First-principles data

Within DFT (r2SCAN), a boron–sulfur defect pair (B_Si–S_Si) in diamond cubic elemental silicon (Fd-3m, No. 227) (0 charge state, C_3v configuration) is found to have an average B–Si bond length (3 bonds of the defect B, 64-site supercell, single k-point) of 2.023 Å, an average S–Si bond length (3 bonds of the defect S, 64-site supercell, single k-point) of 2.337 Å and a net μ_spin of 1 μB.